DFT results

According to r2SCAN+rVV10, a Zr atom (bonded to 4 N) of gaseous tetrakis(dimethylamido)zirconium (Zr(NMe2)4) (isolated molecule) has a zirconium–nitrogen bond length of 2.06 Å.